Simulation summary

Crystal & Symmetry & Method & CBM effective mass [m₀] \\
\hline
(C2H6OS)(CHBr3) & Cc & r²SCAN+rVV10 & 3.50 \\
BaBeP$_2$O$_7$ & P$\bar{1}$, #2 & DFT-r2SCAN & 0.52 \\
KCuUTe3 & Cmcm & r²SCAN+rVV10 & 2.40 \\
UHo$_{2}$K$_{2}$S$_{6}$ & C2/m & r²SCAN+rVV10 & 24.00 \\
AgInSnTe$_4$ & I$\bar{4}$, #82 & r²SCAN+rVV10 & 0.38 \\
CsNa$_3$PbO$_4$ & P$\bar{1}$, #2 & DFT-r2SCAN & 0.51 \\
ordered W$_{0.5}$Mo$_{0.5}$S$_2$ & Amm2, #38 & r²SCAN+rVV10 & 0.69 \\
yttrium pentaborate (YB$_5$O$_9$) & P2$_1$/c, #14 & DFT-r2SCAN & 4.20 \\
Li$_2$AcInO$_4$ & I$\bar{4}$2m, #121 & DFT-r2SCAN & 0.42 \\
TaMoO$_5$ & C2/c, #15 & r²SCAN+U & 0.67 \\
CaEuCl$_4$ & Cmmm, #65 & r²SCAN+rVV10 & 0.83 \\
K$_2$CrMoN$_4$ & P1, #1 & DFT-r2SCAN & 0.92 \\
Ca$_2$PaN$_3$ & Immm, #71 & DFT-r2SCAN & 0.89 \\
Pt$_2$Sc$_2$O$_7$ & Fd$\bar{3}$m, #227 & DFT-r2SCAN & 1.10 \\
LaPdSb & F$\bar{4}$3m, #216 & r²SCAN+rVV10 & 0.54 \\
Sm$_2$MgIrO$_6$ & P2$_1$/c, #14 & DFT-r2SCAN & 9.20 \\
W2MoSe2S4 & P-6m2 & r²SCAN+rVV10 & 0.46 \\
VWO4 & P-1 & r²SCAN+U & 2.40 \\
CeMgPa$_2$O$_8$ & I$\bar{4}$m2, #119 & DFT-r2SCAN & 19.00 \\
K2CaMgSb2 & P-4m2 & r²SCAN+rVV10 & 0.22 \\
Ba$_2$BeNpS$_5$ & Cmc2$_1$, #36 & r²SCAN+rVV10 & 8.80 \\
C$_{18}$H$_{30}$N$_4$O$_8$S$_2$ & P$\bar{1}$, #2 & r²SCAN+rVV10 & 3.00 \\
Magnéli phase tetravanadium heptoxide & - & r²SCAN+U & 3.10 \\
BaCu$_2$HfSe$_4$ & I222, #23 & r²SCAN+rVV10 & 0.59 \\